DFT results

Formula, Symmetry, Case, Method, Remark, Surface energy σ [J m⁻²]
CoNi, Pmma, (111) surface plane, DFT (r2SCAN), -, 2.5
ScNiB2, Cmcm, "(111) surface, no spin", DFT (r2SCAN), -, 2.4
PdHf₄Zr₃O₁₆, P1, (010) surface plane, DFT (r2SCAN), may be polar, 1.4
Th4ZrAgIn2, I4/mcm, (101) surface, DFT (r2SCAN), -, 1.2
HfMo, Pm3̄m, (100) surface plane, DFT (r2SCAN), -, 2.1
ThZrO₄, C2/c, (121) surface plane, DFT (r2SCAN), -, 1.2
TaGaAs, I4/mmm, (114) surface plane, DFT (r2SCAN), -, 1.4
AlSb, F-43m, (110) surface, DFT (r2SCAN), -, 0.7
LaCu₃Se₃, Pnma, (110) surface plane, r2SCAN+rVV10, -, 0.7
Ca7NdAl4Ta4O24, P1, (010) surface, r2SCAN+U, may be polar, 1.4
Y5As4Te, Immm, (105) surface, r2SCAN+rVV10, -, 0.8
Ag₄Au₉, Fm3̄m, (331) surface plane, DFT (r2SCAN), -, 1.0
Hf₃Mo₂Si₄, P2₁2₁2₁, (021) surface plane, DFT (r2SCAN), -, 2.0
Mg2Cu3Ga, R-3m, (12-32) surface, DFT (r2SCAN), -, 1.5
NaHfO(AsO₄), Pna2₁, (011) surface plane, DFT (r2SCAN), perhaps lowered by a distortion, 0.9
In₁₈WN₂₀, P2₁/m, (210) surface plane, DFT (r2SCAN), -, 1.4